| Crystal | Space group | Case | Functional | Remark | Spin population summed over all Ga atoms [electrons] | Spin population summed over all Mg atoms [electrons] | Spin population summed over all N atoms [electrons] |
|---|---|---|---|---|---|---|---|
| wurtzite GaN | P63mc | Mg on Ga's site, charge 0, spin 1/2, about C1 symmetry | DD-PBE0 on HSE06 geometries | may not be the lowest state of this charge; the cell is far too small for this state | -0.06 | 0.00 | 1.06 |